DFT results

Compound & System & Theory & Remark & E(+1/0) − E$_{V}$ in terms of the 4H-SiC valence band edge [eV] \\
\hline
an O vacancy near the interface of nitrided SiO2 on the polar faces of 4H-SiC & 3.0 Å into the amorphous SiO2 from interface 1, the Si face, (0001), of 4H-SiC against nitrided SiO2, at a site bonded to 2 Si & TASK & one site in one model; a metastable level in HSE06; the same calculation in HSE06 missed its lab check & 0.01 \\